- YAgSnTe3(110) slab (P2_1/m), slab thickness = 7.6 Å: DFT-r2SCAN electron affinity 3.83 eV
- Bi2SSe2 (R3m), sheet, 1 layer: r2SCAN+D3(BJ) (remark: doubtful) electron affinity 5.22 eV
- BiTaO4 (Cm), (010) surface, 7.9 Å film: WC electron affinity 3.34 eV
- In2Al3P3As2(100) slab (Imm2), slab thickness = 8.1 Å: EV93 electron affinity 3.63 eV
- InGaNSb (Pmn21), (100) surface, 9.6 Å film: HISS (remark: doubtful: this k-mesh is coarse for a metal) electron affinity 4.04 eV
- PbSnSTe (Cm), (010) surface, 6.4 Å film: DFT-HSE06 electron affinity 3.83 eV
- MgY2GeO6(11-20) slab (R-3), slab thickness = 10.8 Å: DFT-HSE06 electron affinity 2.22 eV
- CsRbAuP (Ama2), (010) surface, 19.0 Å film: r2SCAN+D4 electron affinity 1.94 eV
- BaAgBi(100) slab (P4/nmm), slab thickness = 10.0 Å: HISS+SOC electron affinity 2.79 eV
- MgLaNO(100) slab (Pca2_1), slab thickness = 11.4 Å: AM05 electron affinity 1.65 eV
- CuGaOS(110) slab (P2_1/c), slab thickness = 8.9 Å: HSEsol electron affinity 3.77 eV
- YbBr2 (Pbca), (010) surface, 13.5 Å film: DFT-r2SCAN electron affinity 3.53 eV
- alumina(010) slab (C2/c), slab thickness = 5.7 Å: r2SCAN+D3(BJ)-ATM electron affinity 3.22 eV; vs measured: Al2O3 (phase not stated): electron affinity = 1.92 eV
- Mg3ZnO4(010) slab (Cm), slab thickness = 8.2 Å: DFT-PBEsol electron affinity 3.08 eV
- Rh2S3 (Pbcn), (010) surface, 11.9 Å film: DFT-HSE06 electron affinity 5.45 eV
- TlNiGaF6(11-20) slab (P312), slab thickness = 5.2 Å: HISS electron affinity 1.83 eV
- Ga3P2As (Cc), (010) surface, 5.8 Å film: r2SCAN+D4 electron affinity 4.88 eV
- K2MgGeS4(100) slab (C2), slab thickness = 7.1 Å: r2SCAN+D3(BJ) electron affinity 1.57 eV
- KNaPH(11-20) slab (P3m1), slab thickness = 9.9 Å: TM electron affinity 2.25 eV
- Ca2CdSb2(110) slab (Pnma), slab thickness = 7.7 Å: AM05 electron affinity 3.02 eV
- SbP5(001) slab (P2_1/m), slab thickness = 10.8 Å: DFT-r2SCAN electron affinity 4.70 eV
- PbCdSnS3(11-20) slab (P3m1), slab thickness = 6.0 Å: DFT-HSE06 electron affinity 4.04 eV
- SnSe, sheet: SG4 electron affinity 3.40 eV
- Mn2GeSe4(101) slab (I-42m), slab thickness = 15.2 Å: MGGAC (remark: not the ground state) electron affinity 4.82 eV